Computed values

Compound; Case; Method; Remark; Result
reaction cyclo[CCCHCHCHCH]* → cyclo[CCCCHCHCH]* + H* on Si-terminated tetragonal WSi2(112) precovered with 14.5 Si per nm²; simulation cell of 1.24 nm² in the surface plane; harmonic transition-state theory on RPBE//rev-vdW-DF2; "the surface itself rearranges; the layer rearranges into a lower form than its reference; the barrier may be far too high, as the path may not begin at the reactant's lowest pose; the search may have missed a lower arrangement of the layer"; 300 °C reverse rate constant per site at unit coverages, log10(k/s⁻¹) -4.2
cleavage of CH3CHCH2NCH3* into CH3CHCHNCH3* and H* on the Al/Cu-terminated (101) surface of θ-phase CuAl2; -; harmonic transition-state theory on RPBE//rev-vdW-DF2; -; 300 °C reverse rate constant per site at unit coverages, log10(k/s⁻¹) 3.7
decomposition of SiH3CH3* to SiH2CH3* + H* over silicon-terminated tetragonal MoSi2(112) with preadsorbed fluorine (16.9 atoms/nm²); simulation cell of 1.24 nm² in the surface plane; harmonic transition-state theory on r2SCAN+rVV10//rev-vdW-DF2; "the same calculation in rev-vdW-DF2 missed its lab check on clean surfaces' barriers; the surface itself rearranges; the layer rearranges into a higher form than its reference, and a lower one may exist; an adsorbed state may be short-lived; the layer has a lower arrangement that the search missed; may include a further rebuilding of the surface; only an estimate, as no saddle converged"; 300 °C reverse rate constant per site at unit coverages, log10(k/s⁻¹) 3.5
the reaction Si2H6* → 2 SiH3* on Mo(110) precovered with 2.3 (Cp) per nm²; 1.75 nm² cell; harmonic transition-state theory on optB88-vdW//rev-vdW-DF2; "the same calculation in rev-vdW-DF2 missed its lab check on clean surfaces' barriers; the path may rise further; only an estimate, as no saddle converged"; 300 °C reverse rate constant per site at unit coverages, log10(k/s⁻¹) -20.0
the reaction HCOOH* → CHOH* + O* on Ru(0001) precovered with 2.0 CH2CHCHCH2 per nm²; 1.02 nm² cell; harmonic transition-state theory on RPBE//rev-vdW-DF2; an adsorbed state may be short-lived; 300 °C reverse rate constant per site at unit coverages, log10(k/s⁻¹) 4.5
surface reaction in which Rh(cod)(Cp)* splits into Rh(cyclo[CCHCHCHCH])(cod)* and H* on a Rh(111) slab; cod: 1,5-cyclooctadiene; harmonic transition-state theory on optB88-vdW//rev-vdW-DF2; "the same calculation in rev-vdW-DF2 missed its lab check on barriers; an adsorbate's ring lies on the surface, and has nearly left its metal"; 300 °C reverse rate constant per site at unit coverages, log10(k/s⁻¹) -7.4
the reaction Si3H8* → SiH3SiH2* + SiH3* on Si-terminated IrSi(011) (axes b < a < c) precovered with 5.1 F per nm²; 1.57 nm² cell; harmonic transition-state theory on rev-vdW-DF2; "this method missed its lab check on clean surfaces' barriers; a bond is so stretched that an adsorbate may be little more than its pieces; the surface itself rearranges; only an estimate, as no saddle converged; further bonds break past the saddle"; 300 °C reverse rate constant per site at unit coverages, log10(k/s⁻¹) -12.8
SiBr3I(a) → SiBr2I(a) + Br(a) on the Si-terminated (110) face of Mo5Si3; -; harmonic transition-state theory on RPBE//rev-vdW-DF2; DFT didn't follow the whole path; "300 °C reverse rate constant per site at unit coverages, log10(k/s⁻¹) 2.2; log10 of the reaction probability per gas-surface collision at 300 °C -9.6"
Si2H6* + F* -> SiH3SiH2* + HF* on Si/Ti-terminated C54 TiSi2 (131) (lattice parameters a < b < c); -; harmonic transition-state theory on optB88-vdW//rev-vdW-DF2; "the same calculation in rev-vdW-DF2 missed its lab check on barriers; an adsorbate has partly split"; 300 °C reverse rate constant per site at unit coverages, log10(k/s⁻¹) 3.6
the reaction N2H4* → 2 NH2* on Ir(111) precovered with 1.9 hfac per nm²; 1.61 nm² cell, hfac: hexafluoroacetylacetonate; harmonic transition-state theory on rev-vdW-DF2; "this method missed its lab check on clean surfaces' barriers; the layer rearranges into a higher form than its reference, and a lower one may exist; the barrier may be too low, as DFT didn't follow the whole path"; 300 °C reverse rate constant per site at unit coverages, log10(k/s⁻¹) 2.7
SiI2CH2CHCH2* dissociation to SiICH2CHCH2* + I* on the CoSi2(110) surface exposing both Co and Si; -; harmonic transition-state theory on optB88-vdW//rev-vdW-DF2; "the same calculation in rev-vdW-DF2 missed its lab check on barriers; the surface itself rearranges"; 300 °C reverse rate constant per site at unit coverages, log10(k/s⁻¹) 10.5
reaction HCl* → Cl* + H* on Ni-terminated δ-Ni2Si(100) (axes b < a < c) precovered with 5.7 Cl per nm²; simulation cell of 1.05 nm² in the surface plane; harmonic transition-state theory on optB88-vdW//rev-vdW-DF2; the same calculation in rev-vdW-DF2 missed its lab check on clean surfaces' barriers; 300 °C reverse rate constant per site at unit coverages, log10(k/s⁻¹) 6.9
the reaction SiH4* → SiH3* + H* on Ru/Si-terminated CsCl-type RuSi(110) precovered with 16.5 Ru per nm²; 0.97 nm² cell; harmonic transition-state theory on rev-vdW-DF2; "this method missed its lab check on clean surfaces' barriers; the program warned about an electronic state; no saddle, as the path falls straight to the products; may be too fast, as any rise to the separated fragments isn't counted; a reactant or product has no intact minimum; further bonds break past the saddle"; 300 °C reverse rate constant per site at unit coverages, log10(k/s⁻¹) 11.5
dissociation of adsorbed SiH3Cl into SiH3* and Cl* on Si-terminated TaSi2(10-12) bearing 3.9 N(CH3)2 per nm²; simulation cell of 1.53 nm² in the surface plane; harmonic transition-state theory on rev-vdW-DF2; "this method missed its lab check on clean surfaces' barriers; the surface itself rearranges; the layer rearranges into a higher form than its reference, and a lower one may exist"; 300 °C reverse rate constant per site at unit coverages, log10(k/s⁻¹) -0.4
SiI3OCH(CH3)2* dissociation to SiI2OCH(CH3)2* + I* on the Ti5Si3(0001) surface exposing both Si and Ti; -; harmonic transition-state theory on optB88-vdW//rev-vdW-DF2; "the same calculation in rev-vdW-DF2 missed its lab check on barriers; the program warned about an electronic state; it probably has a faster way to split"; "300 °C reverse rate constant per site at unit coverages, log10(k/s⁻¹) -8.2; log10 of the reaction probability per gas-surface collision at 300 °C 0.0"